Simulation summary

trigonal Si5 Sn1 (P3m1) (+1.2% (0001) biaxial strain) was studied in GFN1-xTB (tight binding), where its lowest Γ-point phonon frequency excluding acoustic modes (imaginary reported as negative) equals 52.30 cm-1. Within GGA-PBE, trigonal Al3 Ga2 N6 Sc1 (P3m1) is found to have a lowest Γ-point phonon frequency excluding acoustic modes (imaginary reported as negative) of 74.52 cm-1, an orientationally averaged electronic relative permittivity ε$_{r}$,∞ of 5.467, a zero-frequency electronic refractive index (directional average) of 2.338 and an optical anisotropy Δn (n$_{e}$ − n$_{o}$) of 0.008. cubic Al4 As1 P3 (P$\bar{4}$3m) (+1.5% (111) biaxial strain) was studied in MACE-MPA-0 (machine-learned potential), where its lowest Γ-point phonon frequency excluding acoustic modes (imaginary reported as negative) equals 128.2 cm-1. Within SevenNet-l3i5 (machine-learned potential), orthorhombic Nb1 Rb1 S3 (Amm2) is found to have a lowest Γ-point phonon frequency excluding acoustic modes (imaginary reported as negative) of 60.11 cm-1. trigonal Al1 Ga3 N4 (P3m1) (-1.5% strain applied along the [11$\bar{2}$0] axis) was studied in PET-OMAD-S (machine-learned potential), where its lowest Γ-point phonon frequency excluding acoustic modes (imaginary reported as negative) equals 100.1 cm-1. RuCuAl (F-43m) (+3% biaxial strain in the (111) plane) was studied in PET-MAD-S 1.6 (machine-learned potential), where its lowest Γ-point phonon frequency excluding acoustic modes (imaginary reported as negative) equals 196.3 cm-1. trigonal Ge2 S3 Sn1 (P$\bar{3}$m1) was studied in PET-MAD-S 1.6 (machine-learned potential), where its lowest Γ-point phonon frequency excluding acoustic modes (imaginary reported as negative) equals -120.3 cm-1. Si2GeN4 (P1) (+1% uniaxial strain along [010], other dimensions held) was studied in GGA-PBEsol, where its lowest Γ-point phonon frequency excluding acoustic modes (imaginary reported as negative) equals 144.4 cm-1, its orientationally averaged electronic relative permittivity ε$_{r}$,∞ equals 4.619 and its zero-frequency electronic refractive index (directional average) equals 2.149. IrCu (P-6m2) (+2.25% biaxial strain in the (0001) plane) was studied in GGA-PBEsol, where its lowest Γ-point phonon frequency excluding acoustic modes (imaginary reported as negative) equals 113.9 cm-1. SiS2 (P42/nmc) was studied in PBE+D3(BJ), where its lowest Γ-point phonon frequency excluding acoustic modes (imaginary reported as negative) equals 46.59 cm-1, its orientationally averaged electronic relative permittivity ε$_{r}$,∞ equals 5.350 and its zero-frequency electronic refractive index (directional average) equals 2.313. hexagonal Ge1 Mn3 Ni3 P2 (P$\bar{6}$) was studied in SevenNet-l3i5 (machine-learned potential), where its lowest Γ-point phonon frequency excluding acoustic modes (imaginary reported as negative) equals 130.2 cm-1. Within rev-vdW-DF2, tetragonal Cu1 Mg1 O2 (P4mm) is found to have a lowest Γ-point phonon frequency excluding acoustic modes (imaginary reported as negative) of -218.9 cm-1.